{"formula": "La4Mn8GeSi3C4", "sg": "Pmm2", "xc": "DFT (r2SCAN)", "max. atomic moment [Bohr magnetons]": 2.93, "magnetization [T]": 0.00, "unsigned degree of spin polarisation at EF [%]": 6, "magnetic energy difference ΔE = E_other − EFM (lowest-energy other order) [meV per magnetic atom]": -140.7}
{"formula": "iron scandium tantalum sulfide (FeSc2TaS6)", "sg": "P63/mcm", "xc": "r2SCAN+rVV10", "max. atomic moment [Bohr magnetons]": 3.17, "magnetization [T]": 0.00, "unsigned degree of spin polarisation at EF [%]": 0.00, "magnetic energy difference ΔE = E_other − EFM (lowest-energy other order) [meV per magnetic atom]": -48}
{"formula": "francium manganese chloride (Fr4MnCl6)", "sg": "P4/m", "xc": "r2SCAN+U+rVV10", "max. atomic moment [Bohr magnetons]": 4.38, "magnetization [T]": 0.00, "magnetic energy difference ΔE = E_other − EFM (lowest-energy other order) [meV per magnetic atom]": -19}
{"formula": "Ba2RuO3N", "sg": "Immm", "xc": "DFT (r2SCAN)", "max. atomic moment [Bohr magnetons]": 0.40, "magnetization [T]": 0.00, "unsigned degree of spin polarisation at EF [%]": 0.00, "magnetic energy difference ΔE = E_other − EFM (lowest-energy other order) [meV per magnetic atom]": -12}
{"formula": "cobalt titanium tungsten sulfide (CoTiW2S6)", "sg": "Cmcm", "xc": "r2SCAN+rVV10", "max. atomic moment [Bohr magnetons]": 1.92, "magnetization [T]": 0.00, "unsigned degree of spin polarisation at EF [%]": 0.00, "magnetic energy difference ΔE = E_other − EFM (lowest-energy other order) [meV per magnetic atom]": -89}
{"formula": "barium nickel ruthenium telluride (Ba2NiRuTe6)", "sg": "P21/c", "xc": "DFT (r2SCAN)", "max. atomic moment [Bohr magnetons]": 1.05, "magnetization [T]": 0.00}
{"formula": "Na2Be2Ni7ScAl12O36", "sg": "P3", "xc": "DFT (r2SCAN)", "remark": "the magnetic order is undecided", "max. atomic moment [Bohr magnetons]": 1.96, "magnetization [T]": 0.06, "magnetic energy difference ΔE = E_other − EFM (lowest-energy other order) [meV per magnetic atom]": 0.0}
{"formula": "gadolinium indium oxide (GdIn2O4)", "sg": "P63cm", "xc": "DFT (r2SCAN)", "max. atomic moment [Bohr magnetons]": 6.85, "magnetization [T]": 0.00, "magnetic energy difference ΔE = E_other − EFM (lowest-energy other order) [meV per magnetic atom]": -2}
{"formula": "LaCmAu2", "sg": "Amm2", "xc": "DFT (r2SCAN)", "max. atomic moment [Bohr magnetons]": 6.97, "magnetization [T]": 0.00, "unsigned degree of spin polarisation at EF [%]": 0.00, "magnetic energy difference ΔE = E_other − EFM (lowest-energy other order) [meV per magnetic atom]": -15}
{"formula": "manganese iron tin selenide (MnFeSnSe3)", "sg": "C2/m", "xc": "r2SCAN+rVV10", "max. atomic moment [Bohr magnetons]": 3.99, "magnetization [T]": 0.00, "unsigned degree of spin polarisation at EF [%]": 0.00, "magnetic energy difference ΔE = E_other − EFM (lowest-energy other order) [meV per magnetic atom]": -219}
{"formula": "intermetallic Ni2Pd3", "sg": "P4132", "xc": "DFT (r2SCAN)", "max. atomic moment [Bohr magnetons]": 1.00, "magnetization [T]": 0.46, "unsigned degree of spin polarisation at EF [%]": 82}
{"formula": "Fe8O9(OH)6", "sg": "C2/m", "xc": "r2SCAN+U+rVV10", "max. atomic moment [Bohr magnetons]": 3.91, "magnetization [T]": 0.00, "magnetic energy difference ΔE = E_other − EFM (lowest-energy other order) [meV per magnetic atom]": -190}
{"formula": "manganese indium titanium telluride (Mn2InTiTe5)", "sg": "P3", "xc": "r2SCAN+rVV10", "remark": "the magnetic order is undecided", "max. atomic moment [Bohr magnetons]": 4.42, "magnetization [T]": 0.09, "unsigned degree of spin polarisation at EF [%]": 9, "magnetic energy difference ΔE = E_other − EFM (lowest-energy other order) [meV per magnetic atom]": -205}
{"formula": "scandium cobalt boride (Sc12Co7B16)", "sg": "P6/mmm", "xc": "DFT (r2SCAN)", "remark": "the magnetic order is undecided", "max. atomic moment [Bohr magnetons]": 1.67, "magnetization [T]": 0.28, "unsigned degree of spin polarisation at EF [%]": 1, "magnetic energy difference ΔE = E_other − EFM (lowest-energy other order) [meV per magnetic atom]": 2}
{"formula": "nickel tungsten oxide (Ni3WO6)", "sg": "R3", "xc": "r2SCAN+U", "max. atomic moment [Bohr magnetons]": 1.68, "magnetization [T]": 0.00, "magnetic energy difference ΔE = E_other − EFM (lowest-energy other order) [meV per magnetic atom]": -7.4}
{"formula": "intermetallic Co3Ni4Pt", "sg": "Pmmm", "xc": "DFT (r2SCAN)", "max. atomic moment [Bohr magnetons]": 2.09, "magnetization [T]": 1.20, "unsigned degree of spin polarisation at EF [%]": 64, "magnetic energy difference ΔE = E_other − EFM (lowest-energy other order) [meV per magnetic atom]": 97}
{"formula": "(H3O)Fe2O(AsF5)(AsF6)3F2", "sg": "C2/m", "xc": "r2SCAN+U+rVV10", "max. atomic moment [Bohr magnetons]": 3.75, "magnetization [T]": 0.00, "magnetic energy difference ΔE = E_other − EFM (lowest-energy other order) [meV per magnetic atom]": -227.7}
{"formula": "strontium iron gold sulfide (Sr2FeAuS4)", "sg": "Pmm2", "xc": "DFT (r2SCAN)", "max. atomic moment [Bohr magnetons]": 3.60, "magnetization [T]": 0.00, "magnetic energy difference ΔE = E_other − EFM (lowest-energy other order) [meV per magnetic atom]": -225}
{"formula": "cobalt iron oxide (CoFeO3)", "sg": "R-3", "xc": "DFT (r2SCAN)", "max. atomic moment [Bohr magnetons]": 3.71, "magnetization [T]": 0.00, "magnetic energy difference ΔE = E_other − EFM (lowest-energy other order) [meV per magnetic atom]": -68}
{"formula": "tungsten manganese silicide (W4MnSi2)", "sg": "I4/mcm", "xc": "DFT (r2SCAN)", "max. atomic moment [Bohr magnetons]": 2.61, "magnetization [T]": 0.00, "unsigned degree of spin polarisation at EF [%]": 0.00, "magnetic energy difference ΔE = E_other − EFM (lowest-energy other order) [meV per magnetic atom]": -40}
{"formula": "titanium manganese arsenide (Ti6MnAs)", "sg": "Pm-3", "xc": "DFT (r2SCAN)", "max. atomic moment [Bohr magnetons]": 3.34, "magnetization [T]": 0.11, "unsigned degree of spin polarisation at EF [%]": 3, "magnetic energy difference ΔE = E_other − EFM (lowest-energy other order) [meV per magnetic atom]": 60}
{"formula": "niobium manganese carbide (Nb3Mn20C6)", "sg": "Fm-3m", "xc": "DFT (r2SCAN)", "max. atomic moment [Bohr magnetons]": 3.06, "magnetization [T]": 0.00, "unsigned degree of spin polarisation at EF [%]": 0.00, "magnetic energy difference ΔE = E_other − EFM (lowest-energy other order) [meV per magnetic atom]": -31}
{"formula": "bismuth nickel technetium oxide (Bi2NiTcO6)", "sg": "R3", "xc": "r2SCAN+rVV10", "max. atomic moment [Bohr magnetons]": 1.59, "magnetization [T]": 0.09, "magnetic energy difference ΔE = E_other − EFM (lowest-energy other order) [meV per magnetic atom]": -69}
{"formula": "LiLa4MoTc2O12", "sg": "P-1", "xc": "hybrid DFT (HSE06)", "max. atomic moment [Bohr magnetons]": 1.64, "magnetization [T]": 0.14, "magnetic energy difference ΔE = E_other − EFM (lowest-energy other order) [meV per magnetic atom]": -130}
{"formula": "ErCrCoSi2", "sg": "P4/nmm", "xc": "DFT (r2SCAN)", "remark": "4f moments left out", "max. atomic moment [Bohr magnetons]": 3.00, "magnetization [T]": 0.00, "unsigned degree of spin polarisation at EF [%]": 0.00, "magnetic energy difference ΔE = E_other − EFM (lowest-energy other order) [meV per magnetic atom]": -256}
{"formula": "strontium copper oxide (SrCu2O3)", "sg": "Cmmm", "xc": "r2SCAN+U", "max. atomic moment [Bohr magnetons]": 0.59, "magnetization [T]": 0.00, "magnetic energy difference ΔE = E_other − EFM (lowest-energy other order) [meV per magnetic atom]": -167}
{"formula": "Ti2RuO7", "sg": "P21/c", "xc": "r2SCAN+rVV10", "max. atomic moment [Bohr magnetons]": 0.78, "magnetization [T]": 0.00, "magnetic energy difference ΔE = E_other − EFM (lowest-energy other order) [meV per magnetic atom]": -33}
{"formula": "intermetallic MgTi2Au", "sg": "I4/mmm", "xc": "DFT (r2SCAN)", "max. atomic moment [Bohr magnetons]": 0.94, "magnetization [T]": 0.00, "unsigned degree of spin polarisation at EF [%]": 0.00, "magnetic energy difference ΔE = E_other − EFM (lowest-energy other order) [meV per magnetic atom]": -5}
{"formula": "CuMgNiCoSe4", "sg": "P-6m2", "xc": "r2SCAN+rVV10", "max. atomic moment [Bohr magnetons]": 2.25, "magnetization [T]": 0.00, "unsigned degree of spin polarisation at EF [%]": 0.00, "magnetic energy difference ΔE = E_other − EFM (lowest-energy other order) [meV per magnetic atom]": -38}
{"formula": "copper molybdenum oxide (Cu2Mo2O5)", "sg": "Pmma", "xc": "DFT (r2SCAN)", "max. atomic moment [Bohr magnetons]": 0.52, "magnetization [T]": 0.00, "unsigned degree of spin polarisation at EF [%]": 0.00, "magnetic energy difference ΔE = E_other − EFM (lowest-energy other order) [meV per magnetic atom]": -164}
{"formula": "scandium silicide (Sc4Si3)", "sg": "C2/c", "xc": "DFT (r2SCAN)", "remark": "the magnetic order is undecided", "max. atomic moment [Bohr magnetons]": 0.21, "magnetization [T]": 0.09, "unsigned degree of spin polarisation at EF [%]": 32, "magnetic energy difference ΔE = E_other − EFM (lowest-energy other order) [meV per magnetic atom]": 0.0}
{"formula": "Cu3FeGa2Rh2O9", "sg": "P-6m2", "xc": "r2SCAN+U", "max. atomic moment [Bohr magnetons]": 3.60, "magnetization [T]": 0.00, "magnetic energy difference ΔE = E_other − EFM (lowest-energy other order) [meV per magnetic atom]": -365}